Computed values

Calculations on Ruddlesden-Popper Ba2ZrO4 (space group I4/mmm) (+4.5% shear strain between [110] and [001]) with DFT (PBEsol) yield a minimum optical phonon frequency ω_min at the Γ point (imaginary modes negative) of 77.86 cm^-1. Calculations on Ga2TaNbO8 (space group #8) with DFT (r2SCAN) yield a heat of formation of -2.62 eV/atom. With r2SCAN+rVV10, we obtain for TiSTe (space group P3m1) (remark: without LO-TO splitting) a highest Γ-point phonon frequency of 355 cm^-1. With DFT (r2SCAN), we obtain for La2NiZn (space group #38) ((001) plane strained biaxially by +3%) (remark: without LO-TO splitting) a highest Γ-point phonon frequency of 156 cm^-1.